Computed values

Q: What does r2SCAN+rVV10 give for monoclinic Ba₆AuI₃Br₂ [C2/m]?
A: The N(E_F) with SOC is 0.60 per eV per atom.